Computed values

1. gallium(III) nitride, Mn–H complex (Mn_Ga–H_i), charge 0, spin 5/2, about C3v symmetry, nucleus: Ga with 4 N at 1.93 to 2.00 Å, 2.73 Å from the atom with the most spin, mean of 3 alike: DD-PBE0 on HSE06 geometries (remark: the isotropic part lacks core polarization) isotropic hyperfine parameter a(⁶⁹Ga) 2.03 MHz, b(⁶⁹Ga) (axial hf term, A∥ = a + 2b) 0.62 MHz
2. β-gallium(III) oxide, In–vacancy complex (In_Ga–V_O), charge +1, spin 1/2, on the Ga site with 4 O at a mean 1.84 Å and the O site with 3 Ga at a mean 1.91 Å, about Cs symmetry, nucleus: Ga with 4 O at 1.82 to 1.92 Å, 5.6 Å from the atom with the most spin: r²SCAN on HSE06 geometries (remark: this charge is never the stable one; the isotropic part lacks core polarization; in a test radical the isotropic part was over 25% off the all-electron value) isotropic hyperfine parameter a(⁶⁹Ga) 33.6 MHz, b(⁶⁹Ga) (axial hf term, A∥ = a + 2b) 0.97 MHz